Computed values

[DFT-PBEsol] Co4Pd3Ru [Immm, orthorhombic] (remark: doubtful: the average over energy may be far from the value at the Fermi level itself, and can even change the other way): density of states N(E) averaged over approximately EF ± 0.2 eV = 1.239 states/eV per atom
[rMS-RPBEl] IrNi5 [P-62m, hexagonal], +0.75% biaxial strain in the (0001) plane: net magnetization = 0.71 μB/atom
[DFT-HSE06] Sc2OsAg [P4/mmm]: calculated energy band gap = 0.00 eV
[vdW-DF2] GaAl4P2As3 [R3m, rhombohedral]: calculated minimum direct energy gap = 1.605 eV
[DFT-HSE06] CaK2Se2 [P-3m1, trigonal], +0.8% biaxial strain in the (10-10) plane: atomic volume = 32.2 Å^3/atom
[DFT-HSE06] CoPd4Ni2Au [P4mm, tetragonal]: net magnetization = 0.72 μB/atom
[DFT-PBEsol] Ru4Co3 [I4/mmm, tetragonal]: density of states N(E) averaged over approximately EF ± 0.2 eV = 1.263 states/eV per atom, spin polarisation near the Fermi level = -7.10 %, largest local magnetic moment (spin contribution) = 1.256 μ_B
[DFT-r2SCAN] Sc3CoAl3Ge2 [P-62m]: density = 4.619 g/cm3, average nearest-neighbor distance = 2.583 Å, unit-cell edge length a = 6.629 Å, unit-cell edge length c = 3.968 Å, mean distance between the aluminum site and the 12 closest atoms = 2.836 Å
[DFT-PBEsol] Zr3Au2In [P4/mmm], +2% uniaxial strain along [001]: atomic volume = 19.7 Å^3/atom
[DFT (LDA)] CoNi [P4/nmm]: density of states N(E) averaged over approximately EF ± 0.2 eV = 1.203 states/eV per atom, mean Fermi velocity ⟨vF⟩ = 2.796 10⁵ m/s, spin polarisation near the Fermi level = -70.03 %, largest local magnetic moment (spin contribution) = 1.612 μ_B [experimental value: CoNi (Fm-3m): ordered moment = 1.8 μB (for Co, neutron diffraction)]
[DFT-PBEsol] MoRuSi [P-6m2, hexagonal]: atomic volume = 13.7 Å^3/atom
[DFT-r2SCAN] Cu2MgI4 [Cmmm, orthorhombic] (remark: without LO-TO splitting): ω_max(Γ) = 241 cm^-1
[DFT-r2SCAN] CeReIn5 [P4/mmm, tetragonal]: formation energy per atom = -0.19 eV per atom
[HSE03] B1 indium phosphide, +2.4% uniaxial strain along [110]: density of states N(E) averaged over approximately EF ± 0.2 eV = 0.458 states/eV per atom, mean Fermi velocity ⟨vF⟩ = 7.732 10⁵ m/s
[DFT-r2SCAN] In3Ga4AlAs8 [Pm, monoclinic]: harmonic average of the effective mass of holes over crystal directions = 0.094 m_e, median photon energy hν for optical transitions = 3.994 eV
[vdW-DF2] Zn5S3Se2 [R3m, rhombohedral], -2.25% uniaxial strain along [0001], other dimensions held: electron band mass = 0.12 m_e
[r2SCAN+SOC] Mo4AuGeC2 [P-6m2]: density of states N(E) averaged over approximately EF ± 0.2 eV = 0.542 states/eV per atom
[MACE-MPA-0 (machine-learned potential)] MnCo2Ni8 [C2/m, monoclinic]: B0 = 193 GPa
[r2SCAN+rVV10] Cs2MnF4 (cesium tetrafluoromanganate(II)) [I4/mmm, tetragonal] (remark: not the ground state): formation energy per atom = -3.03 eV per atom
[HSE12+SOC] Ti2IrSi2 [P4/mbm]: density of states N(E) averaged over approximately EF ± 0.2 eV = 0.269 states/eV per atom
[DFT-PBEsol] HfCo2Ga [P4/mmm]: density = 11.56 g/cm3, average nearest-neighbor distance = 2.585 Å
[DFT-r2SCAN] Zn2PbSe4 [I-4, tetragonal]: formation energy per atom = -0.53 eV per atom
[DFT-r2SCAN] Cs2RbRhO6 [Fm-3m, cubic], +2% biaxial strain in the (001) plane, other dimensions held: elastic strain energy = 3.936 meV atom⁻¹, average in-plane stress (tensile positive) = 1.711 GPa
[DFT-HSE06] Ru3Ni3Ge2Si2 [Cm, monoclinic], +1% biaxial strain in the (010) plane: density of states N(E) averaged over approximately EF ± 0.2 eV = 0.329 states/eV per atom, elastic strain energy = 1.742 meV atom⁻¹, average in-plane stress (tensile positive) = 2.137 GPa
[r2SCAN-L] Ca4Fe4P4CN3 [I4mm] (remark: doubtful: it includes the strain energy of another functional's geometry): formation energy per atom = -0.85 eV per atom
[MS-B86bl] Cs2RbAgF6 [Fm-3m, cubic] (remark: doubtful: the average over energy may be far from the value at the Fermi level itself, and can even change the other way): density of states N(E) averaged over approximately EF ± 0.2 eV = 1.060 states/eV per atom
[r2SCAN+SOC] Lu6Zn4CdSi [Cmmm, orthorhombic] (remark: doubtful: it includes the strain energy of another functional's geometry): formation energy per atom = -0.41 eV per atom
[DFT-HSE06] Mn6PtAl [Pm-3, cubic]: density of states N(E) averaged over approximately EF ± 0.2 eV = 0.393 states/eV per atom, spin polarisation near the Fermi level = -36.90 %, largest local magnetic moment (spin contribution) = 3.989 μ_B
[DFT-r2SCAN] Y5HfN6 [C2/m, monoclinic], at 5 GPa: atomic volume = 13.6 Å^3/atom
[DFT-PBEsol] SnSi5N8 [F-43m, cubic]: calculated energy band gap = 3.32 eV
[DFT-r2SCAN] Fe3Ni7 [C2/m, monoclinic], +4.5% biaxial strain in the (001) plane, other dimensions held: average nearest-neighbor distance = 2.478 Å, shortest center-to-vertex distance in the Fe coordination polyhedron = 2.469 Å, distance from iron to the furthest atom in its first coordination sphere = 2.732 Å
[N12] Pd6CdSb [P4/mmm, tetragonal]: formation energy per atom = -0.42 eV per atom